r2SCAN run on a-InGaZnO (In:Ga:Zn = 1:3:6), 7 In atoms, pristine, quenched model 6 (remark: not checked against measurements; a learned potential made the glass) finished: mean initial-state In 1s BE shift of the 4 atoms with 5 O nearest neighbors (vs. the overall In mean) = 0.14 eV, mean initial-state In 1s BE shift of the 3 atoms with 6 O nearest neighbors (vs. the overall In mean) = -0.18 eV